[r2SCAN] near-interface As dangling bond back-bonded to three Ga atoms in HfO2/GaAs(110), 1.2 Å into the GaAs from interface 2, the lower (110) face of GaAs against HfO2, total charge 0, reaction: As• + H2O → As-OH + H (remark: one path at one site in one model; the released atom ends up bonded, not free; an end point may not be fully relaxed; more than one step, with one saddle converged; the path dips below its start; not checked against measurements): activation barrier in the forward direction = 2.02 eV
[HSE06] V_O near the interface of orthorhombic HfO2 with its (100) face on amorphous SiO2, 1.8 Å into the orthorhombic HfO2 from interface 1, total charge +1, reaction: H in the O vacancy → the vacancy + H on a nearby anion (remark: one path at one site in one model; not checked against measurements): activation barrier in the forward direction = 3.09 eV, energy of the transition state relative to the final state = 0.31 eV, reaction energy (negative = exothermic) = 2.78 eV
[r2SCAN] Si₂Ge≡Ge• centre near the SiO2/relaxed Si0.25Ge0.75(001) interface, 0.9 Å into the Si0.25Ge0.75 from interface 1, total charge 0, reaction: Ge-H + H2O → Ge-OH + H2 (remark: one path at one site in one model; an end point may not be fully relaxed; the reactants have a lower arrangement; not checked against measurements): activation barrier in the forward direction = 1.81 eV
[r²SCAN+rVV10] ordinary near-interfacial Ge-Ge bond in atomistic model 2 of GeO2 on a Ge(001) substrate, 0.0 Å into the Ge from interface 1, total charge 0, reaction: Ge-Ge + H2O → Ge-OH + H-Ge (remark: one path at one site in one model; the bonds that change differ from those named; not checked against measurements): activation barrier in the forward direction = 1.73 eV, energy of the transition state relative to the final state = 0.98 eV, reaction energy (negative = exothermic) = 0.75 eV
[r²SCAN+rVV10] single O vacancy in the near-interface region of an amorphous SiO2/(-201)-oriented β-Ga2O3 structure, 5.1 Å into the amorphous SiO2 from interface 1, total charge 0, reaction: Si-Si + H2 → Si-H + H-Si (remark: one path at one site in one model; the reactants have a lower arrangement; not checked against measurements): activation barrier in the forward direction = 1.74 eV, reaction energy (negative = exothermic) = -0.79 eV
[HISS] O₂Si≡Si• centre near the SiO2/Si(110) interface, 1.4 Å into the amorphous SiO2 from interface 1, total charge 0, reaction: Si• + HF → Si-F + H (remark: one path at one site in one model; the released atom ends up bonded, not free; the climb out of an intermediate well exceeds this barrier; more than one step, with one saddle converged; not checked against measurements): activation barrier in the forward direction = 0.30 eV
[RPBE] •Ge≡Ge3 defect near the Al2O3/Ge(001) interface, 0.7 Å into the Ge from interface 1, the upper (001) face of Ge against Al2O3, total charge 0, reaction: Ge-H → bare Ge + H on a nearby anion (remark: one path at one site in one model; not checked against measurements): activation barrier in the forward direction = 0.00 eV, energy of the transition state relative to the final state = 1.29 eV, reaction energy (negative = exothermic) = -1.29 eV
[RPBE] •As(Ga2As) dangling bond near the Al2O3/GaAs(001) interface with As termination, 1.2 Å into the GaAs from interface 1, the upper As-terminated (001) face of GaAs against Al2O3, total charge 0, reaction: As-H → bare As + H on a nearby anion (remark: one path at one site in one model; not checked against measurements): activation barrier in the forward direction = 1.25 eV, energy of the transition state relative to the final state = 0.99 eV, reaction energy (negative = exothermic) = 0.27 eV
[r2SCAN] ordinary Si-O bond near the interface of Al2O3 with 4H-SiC(0001), 0.0 Å into the amorphous Al2O3 from interface 1, the Si face, (0001), of 4H-SiC against Al2O3, total charge 0, reaction: Si-O + H2 → Si-H + H-O (remark: one path at one site in one model; not checked against measurements): activation barrier in the forward direction = 2.44 eV, energy of the transition state relative to the final state = 1.18 eV, reaction energy (negative = exothermic) = 1.26 eV
[HSE06] ordinary C-O bond near the interface of SiO2 with 4H-SiC(1-100), 0.4 Å into the amorphous SiO2 from interface 1, total charge 0, reaction: C-O + H2 → C-H + H-O (remark: one path at one site in one model; may include a change elsewhere in the stack; not checked against measurements): activation barrier in the forward direction = 2.54 eV, energy of the transition state relative to the final state = 4.16 eV, reaction energy (negative = exothermic) = -1.61 eV
[r²SCAN+rVV10] unbroken Hf-O bond near the interface between amorphous HfO2 and a single WS2 layer, 2.2 Å into the amorphous HfO2 from interface 1, total charge 0, reaction: Hf-O + HF → Hf-F + H-O (remark: one path at one site in one model; the start was held apart, and is no minimum; a doubtful saddle; no saddle lies above both ends; not checked against measurements): activation barrier in the forward direction = 0.00 eV
[HISS] •Si≡Si3 defect near the Al2O3/Si(001) interface, 0.5 Å into the Si from interface 2, the lower (001) face of Si against Al2O3, total charge 0, reaction: Si-F + H2O → Si-OH + HF (remark: one path at one site in one model; an end point may not be fully relaxed; more than one step, with one saddle converged; not checked against measurements): activation barrier in the forward direction = 1.55 eV
[RPBE] Ge dangling bond back-bonded to three Si atoms near the SiO2/relaxed Si0.75Ge0.25(001) interface, 0.5 Å into the Si0.75Ge0.25 from interface 2, total charge 0, reaction: Ge• + HF → Ge-F + H (remark: one path at one site in one model; the released atom ends up bonded, not free; not checked against measurements): activation barrier in the forward direction = 1.18 eV
[r2SCAN] a regular Si-Si bond near the interface of Si4O5N2 on Si(001), 1.0 Å into the Si from interface 1, total charge 0, reaction: Si-Si + H2S → Si-SH + H-Si (remark: one path at one site in one model; not checked against measurements): activation barrier in the forward direction = 1.63 eV, energy of the transition state relative to the final state = 0.98 eV, reaction energy (negative = exothermic) = 0.66 eV
[RPBE] O_2Ge≡Si• near the interface of SiO2 on Ge(001), 1.1 Å into the amorphous SiO2 from interface 2, total charge 0, reaction: Si• + HCl → Si-Cl + H (remark: one path at one site in one model; not checked against measurements): activation barrier in the forward direction = 0.32 eV
[HISS] a Ga dangling bond (backed by two As and one O) near the interface of Al2O3 on cation-terminated In0.5Ga0.5As(001), 0.5 Å into the In0.5Ga0.5As from interface 1, the upper cation-terminated (001) face of In0.5Ga0.5As against Al2O3, total charge 0, reaction: among the atoms of Ga• + HCl, a step that breaks As-In, In-O, O-Al and Cl-H and forms In-O, In-Cl, Ga-H and Al-O (remark: one path at one site in one model; a more direct path may be much lower; the reactants have a lower arrangement; not checked against measurements): activation barrier in the forward direction = 0.29 eV
[HISS] an O dangling bond (backed by three Hf) near the interface of amorphous HfO2 on monolayer MoS2, 1.8 Å into the amorphous HfO2 from interface 1, total charge 0, reaction: O-H → bare O + H on a nearby anion (remark: one path at one site in one model; not checked against measurements): activation barrier in the forward direction = 0.71 eV, energy of the transition state relative to the final state = 1.19 eV, reaction energy (negative = exothermic) = -0.48 eV
[r2SCAN] regular Zn–O bond near the interface between amorphous In3GaZn2O8 and amorphous Al2O3 on top of it, 0.6 Å into the amorphous In3GaZn2O8 from interface 2, total charge 0, reaction: Zn-O + H2 → Zn-H + H-O (remark: one path at one site in one model; may include a change elsewhere in the stack; the top is that of the reactants' approach, before the bond breaks; the reactants have a lower arrangement; not checked against measurements): activation barrier in the forward direction = 0.14 eV
[RPBE] Ga dangling bond back-bonded to three N atoms near the interface of SiO2 on the polar faces of Al0.25Ga0.75N, 0.6 Å into the Al0.25Ga0.75N from interface 1, the metal face, (0001), of Al0.25Ga0.75N against SiO2, total charge 0, reaction: Ga• + H2O → Ga-OH + H (remark: one path at one site in one model; the released atom ends up bonded, not free; more than one step, with one saddle converged; not checked against measurements): activation barrier in the forward direction = 1.45 eV
[RPBE] SiO2/Si0.5Ge0.5(001) interface with the Si0.5Ge0.5 strained to Si, Si dangling bond (backed by two Si and one Ge, a centre of the Pb family) near the interface, 0.9 Å into the Si0.5Ge0.5 from interface 1, total charge 0, reaction: Si-H → bare Si + H in a nearby bond (remark: one path at one site in one model; more than one step, with one saddle converged; the same calculation in HSE06 missed its lab check): activation barrier in the forward direction = 2.31 eV
[HISS] a Si dangling bond (backed by three Si) near the interface of HfO2 on Si(001), 0.6 Å into the Si from interface 1, the upper (001) face of Si against HfO2, total charge -1, reaction: Si-H + H in a bond of the channel → bare Si + H2 (remark: one path at one site in one model; the same calculation in HSE06 missed its lab check): activation barrier in the forward direction = 1.06 eV
[HSE06] O vacancy close to the SiO2/GaN interface for the two polar orientations of GaN, 1.1 Å into the amorphous SiO2 from interface 2, the N face, (000-1), of GaN against SiO2, total charge 0, reaction: Si-Si + HF → Si-F + H-Si (remark: one path at one site in one model; more than one step, with one saddle converged; not checked against measurements): activation barrier in the forward direction = 2.03 eV, energy of the transition state relative to the final state = 1.88 eV
[HISS] regular Si–O bond near the interface between amorphous SiO2 and amorphous Y2O3 on top of it, 0.7 Å into the amorphous SiO2 from interface 1, total charge 0, reaction: among the atoms of Si-O + a free H atom, a step that breaks Y-O, Y-O and Si-O and forms Y-O, Y-O, Y-O and O-H (remark: one path at one site in one model; a more direct path may be much lower; an end point may not be fully relaxed; may include a change elsewhere in the stack; not checked against measurements): activation barrier in the forward direction = 1.36 eV, energy of the transition state relative to the final state = 1.94 eV
[r2SCAN] C dangling bond back-bonded to three C atoms near the SiO2/diamond(111) interface, 0.7 Å into the diamond from interface 1, total charge +1, reaction: C-H + H on an anion → bare C + H2 (remark: one path at one site in one model; not checked against measurements): activation barrier in the forward direction = 3.02 eV, energy of the transition state relative to the final state = 0.36 eV, reaction energy (negative = exothermic) = 2.66 eV